Calculated properties

At the r2SCAN on HSE06 geometries level, a pair made of substitutional Te and substitutional S (TeSi–SSi) in c-Si (charge +1, spin 1/2, about Cs symmetry, nucleus: Si with 4 Si at 2.35 to 2.37 Å, 5.87 Å from the atom with the most spin, mean of 2 alike) (remark: probably depends on the cell's size; sensitive to the k-mesh) shows a net spin within the atom's Voronoi cell of 0.009 electrons.

At the r2SCAN on HSE06 geometries level, a pair made of La replacing Zr and Cl replacing O (LaZr–ClO) in monoclinic ZrO2 [P21/c] (charge +1, spin 1/2, on the O site with 3 Zr at a mean 2.09 Å, about C1 symmetry, nucleus: La with 6 O at 2.25 to 2.46 Å and 1 Cl at 2.84 Å, part of the defect, 3.75 Å from the atom with the most spin) (remark: this charge is never the stable one) shows a net spin within the atom's Voronoi cell of -0.001 electrons.